Computed values

Q: What does rev-vdW-DF2 give for TaBr2/ε-TaN(10-11) (N-terminated surface) (remark: this method missed its lab check)?
A: The formation energy E_f with respect to solid tantalum and gaseous HBr and H2 is -3.65 eV.

Q: What does optB88-vdW//rev-vdW-DF2 give for Ir(C2H4) adsorbed on Si-terminated IrSi(011) (axes b < a < c) (remark: the same calculation in rev-vdW-DF2 missed its lab check)?
A: The formation energy E_f with respect to solid iridium and gaseous CH4 and H2 is 1.71 eV.

Task: estimate the rev-vdW-DF2 result for CH3C(CH2)C(CH3)CHO/Ru(10-15) (remark: this method missed its lab check).
Answer: formation energy (gas-phase references: CH4, H2O, H2) 3.00 eV

Q: What does DFT (r2SCAN) give for Mo_ad on bcc-Mo(110) (bulk-truncated surface, enlarged supercell with 126 sites) (remark: not checked against measurements)?
A: The formation energy E_f, bulk reference is 1.15 eV.

Q: What does r2SCAN+rVV10//rev-vdW-DF2 give for SiOC(CH3)(CHC(CH3)(O)) adsorbed on Ni/Si-terminated NiSi(010) (axes b < a < c) (remark: the same calculation in rev-vdW-DF2 missed its lab check; some starts fell apart, so it may be short-lived)?
A: The formation energy (gas-phase reference states: CH4, H2O, SiH4, H2) is 2.93 eV.

Task: estimate the optB88-vdW//rev-vdW-DF2 result for Cp adsorbed on Al/Ni-terminated NiAl(110) precovered with 12.2 Al per nm² (slab cell with a surface area of 1.64 nm²) (remark: the same calculation in rev-vdW-DF2 missed its lab check on clean surfaces).
Answer: energy of formation from CH4(g) and H2(g) 4.94 eV

Task: estimate the rev-vdW-DF2 result for Sc(MeCp)2 adsorbed on Al/Sc-terminated Al3Sc(111) (remark: this method missed its lab check).
Answer: formation energy E_f with respect to solid scandium and gaseous CH4 and H2 8.93 eV

Task: estimate the optB88-vdW//rev-vdW-DF2 result for Al(CH3)2 adsorbed on Al-terminated θ-CuAl2(001) precovered with 21.9 Cu per nm² (1.46 nm² cell) (remark: the same calculation in rev-vdW-DF2 missed its lab check on clean surfaces; the surface itself rearranges; the layer rearranges into a lower form than its reference; an adsorbed state may be short-lived; the layer has a lower arrangement that the search missed; the layer is metastable).
Answer: formation energy E_f with respect to solid aluminum and gaseous CH4 and H2 -0.17 eV and change in adsorption energy relative to the clean surface (positive = weaker binding) -0.83 eV

Q: What does HISS give for near-interface V_O, amorphous HfO2 on 1L WS2 (3.2 Å inside amorphous HfO2 from interface 1, site coordinated by 3 Hf, Fermi level at the valence band maximum of single-layer WS2, relative to O2 molecules) (remark: one site in one model; a lower structure may be missing; not checked against measurements)?
A: The formation energy of the +2 charge state is 1.96 eV.

Task: estimate the hybrid DFT (HSE06) result for O interstitial in an amorphous Ga-Zn mixed oxide (Ga:Zn = 5:1 by moles of metal) (at a site where it rests at charge 0 as a peroxide ion, with O bonded to Ga at 1.90 Å, and O bonded to Ga at 1.92 Å, Ga at 2.01 Å, Fermi level at the conduction band minimum, against ½O2) (remark: a learned potential made the glass; not checked against measurements, and a related check on crystals missed; a single hole may be bound too weakly; one site in one model).
Answer: energy required to form the defect in charge state -1 0.03 eV

Q: What does HSE06 (relaxed in HSE06) give for N on O's site in amorphous InGaZnO4 of low density (5.24 g/cm³) (at an O site originally bonded to Ga at 1.81 Å, Ga at 1.86 Å, Zn at 2.00 Å, Fermi level at the conduction band minimum, against ½N2 and ½O2) (remark: a learned potential made the glass; not checked against measurements, and a related check on crystals missed; one site in one model)?
A: The energy required to form the defect in charge state 0 is 4.56 eV and the energy required to form the defect in charge state -1 is 4.36 eV.

Q: What does rev-vdW-DF2 give for SiClCH2CHCH2 adsorbate on NiSi2(111), Si-terminated (remark: this method missed its lab check)?
A: The formation energy (gas-phase reference states: CH4, SiH4, HCl, H2) is 0.87 eV.

Task: estimate the hybrid DFT (HSE06) result for missing oxygen atom in amorphous In-Ga-Zn oxide with In, Ga and Zn in the atomic ratio 1:2:1 (3-site average, 2 In + 1 Ga around O, EF = E_CBM, chemical potential from ½O2) (remark: a learned potential made the glass; not checked against measurements).
Answer: energy required to form the defect in charge state +2 4.14 eV

Task: estimate the optB88-vdW//rev-vdW-DF2 result for P adatom on Al/Rh-terminated RhAl(110) (remark: the same calculation in rev-vdW-DF2 missed its lab check).
Answer: energy of formation from PH3(g) and H2(g) -0.85 eV

Task: estimate the HSE06 (relaxed in HSE06) result for interstitial O in amorphous Ga-Zn oxide (Ga:Zn = 1:5) (at a site where it rests at charge 0 as a peroxide ion, with O bonded to Zn at 2.01 Å, Zn at 2.05 Å, Zn at 2.08 Å, and O bonded to Zn at 2.00 Å, Zn at 2.14 Å, Fermi level at the conduction band minimum, against ½O2) (remark: a learned potential made the glass; not checked against measurements, and a related check on crystals missed; one site in one model).
Answer: energy required to form the defect in charge state 0 0.68 eV

Task: estimate the optB88-vdW//rev-vdW-DF2 result for Mo(CO)/β-Mo2N(001) (mixed Mo/N termination) (remark: the same calculation in rev-vdW-DF2 missed its lab check).
Answer: formation energy w.r.t. Mo(s) + CH4(g) + H2O(g) + H2(g) 2.50 eV

Task: estimate the DFT (r2SCAN) result for N-doped amorphous In-Ga-O (one N_O, In:Ga = 1:1) (threefold O site in the pristine host with Ga at 1.81 Å and In at 2.05 and 2.21 Å, EF = EC, ½N2 and ½O2 as references) (remark: a learned potential made the glass; not checked against measurements, and a related check on crystals missed; one site in one model).
Answer: energy required to form the defect in charge state +1 5.39 eV and energy required to form the defect in charge state -1 4.17 eV

Q: What does RPBE//rev-vdW-DF2 give for the CH3CCHC(CH2)O adsorbate on the Al/Co-terminated CoAl(110) facet (remark: the same calculation in rev-vdW-DF2 missed its lab check)?
A: The formation energy (gas-phase references: CH4, H2O, H2) is 6.55 eV.

Task: estimate the HISS result for an O vacancy near the interface of amorphous Al2O3 on amorphous InGaZnO4 (0.4 Å into the amorphous Al2O3 from interface 2, at a site bonded to 2 Al + 2 In, Fermi level at the VBM of amorphous InGaZnO4, against O2 molecules) (remark: one site in one model; includes a wider rearrangement of the stack; not converged with the cell's size; an unsure charge correction; a lower structure may be missing; not checked against measurements).
Answer: formation energy of the +2 charge state -2.53 eV

Q: What does r2SCAN+rVV10//rev-vdW-DF2 give for PH on MnP-type RhSi(011), Si-terminated, in the b < a < c axis setting (remark: the same calculation in rev-vdW-DF2 missed its lab check)?
A: The energy of formation from PH3(g) and H2(g) is -1.01 eV.

Q: What does HSE06 (relaxed in HSE06) give for F on O's site in amorphous In2O3 (at an O site originally bonded to In at 2.13 Å, In at 2.14 Å, In at 2.31 Å, In at 2.34 Å, Fermi level at the conduction band minimum, against ½F2 and ½O2) (remark: a learned potential made the glass; not checked against measurements; one site in one model; the ion has left its site, so it's more like an interstitial near a neutral vacancy; the glass itself moved as HSE06 relaxed it)?
A: The energy required to form the defect in charge state -1 is -0.08 eV.

Task: estimate the r2SCAN+rVV10//rev-vdW-DF2 result for TiCpCl adsorbed on Si-terminated C54-TiSi2(111) precovered with 8.8 Si per nm² (slab cell with a surface area of 1.36 nm²) (remark: the same calculation in rev-vdW-DF2 missed its lab check on clean surfaces).
Answer: formation energy w.r.t. Ti(s) + CH4(g) + HCl(g) + H2(g) 2.62 eV and change in adsorption energy relative to the clean surface (positive = weaker binding) -0.16 eV

Q: What does HSE06 (relaxed in HSE06) give for the fluorine-on-oxygen substitutional defect in amorphous indium-gallium-zinc oxide (In:Ga:Zn molar ratio of 3:1:2) (O site initially coordinated by four In (2.10, 2.18, 2.21, 2.27 Å), Fermi level at the CBM, chemical potentials from ½F2 and ½O2) (remark: a learned potential made the glass; not checked against measurements; one site in one model; includes a lasting rearrangement of the glass)?
A: The energy required to form the defect in charge state -1 is 1.39 eV.

Task: estimate the rev-vdW-DF2 result for CHNH2 on Si-terminated tetragonal MoSi2(112) (remark: this method missed its lab check; the surface itself rearranges).
Answer: formation energy (gas-phase references: CH4, NH3, H2) 1.18 eV